Computed values

Q: What does DFT-r2SCAN give for scheelite-type KTcO4(114)?
A: The surface formation energy is 0.23 J/m^2.

Q: What does DFT-r2SCAN give for monoclinic Ba8Sb4O17(001) (Cm)?
A: The surface formation energy is 0.69 J/m^2.